DFT results

At the PBEsol+DMFT level, TiFe2Si3 in Cmmm shows a long-time d-shell moment in the paramagnet (maximum over sites) of 0.182 μB, a maximum equal-time d-shell moment of 1.656 μB and a ratio of the quasiparticle effective mass to the band mass of 1.239.
According to GW (G0W0 from r²SCAN), SbSe2 in C2/m has a calculated direct gap Eg,dir of 1.415 eV.
At the HISS level, C6H8O4 in P1 (at a pressure of 4 GPa) shows a calculated electronic band gap of 5.18 eV.
According to HSE06, SrZrWO6 in P312 has an enthalpy of formation of -2.93 eV/atom.